Calculated properties

transition-state theory on PBEsol with r2SCAN+rVV10's prefactor predicts that one adsorbed Na atom on an Ir(100) substrate (remark: the same calculation in r2SCAN+rVV10 missed its lab check on barriers; only a scale, as the barrier is under 3 kT) has a Γ_hop per path in the easiest direction at 400 °C of 2.2e+11 s⁻¹.